Calculated properties

| Crystal | Space group | Theory | Result |
|---|---|---|---|
| LaAu4ZnIn | I-4m2 | HSE06 hybrid DFT | elastic stiffness c33 175.8 GPa; elastic stiffness c44 25.16 GPa; Poisson's ratio (Voigt–Reuss–Hill average) 0.358; polycrystalline longitudinal sound velocity 3.348 km s⁻¹; transverse elastic wave velocity in the polycrystal 1.575 km s⁻¹; Debye temperature derived from elastic moduli 193.9 K |
| Hf2TaS3Te3 | P3m1 | r²SCAN+rVV10 | elastic stiffness c33 39.70 GPa; elastic stiffness c44 12.19 GPa; Poisson's ratio (Voigt–Reuss–Hill average) 0.220 |
| CaPd2SiAs | I4mm | HSE06 hybrid DFT | elastic stiffness c33 165.3 GPa; elastic stiffness c44 45.82 GPa; Poisson's ratio (Voigt–Reuss–Hill average) 0.356; polycrystalline longitudinal sound velocity 4.795 km s⁻¹; transverse elastic wave velocity in the polycrystal 2.270 km s⁻¹; Debye temperature derived from elastic moduli 290.5 K |
| MgLaSn | P4/nmm | DFT (PBEsol) | elastic stiffness c33 78.21 GPa; elastic stiffness c44 23.92 GPa; unscreened plasma energy averaged over polarisation directions 2.632 eV; unscreened plasma energy in the basal plane 2.828 eV; c-axis unscreened plasma energy 2.190 eV; directionally averaged resistivity–mean free path product 24.00 10⁻¹⁶ Ω m² |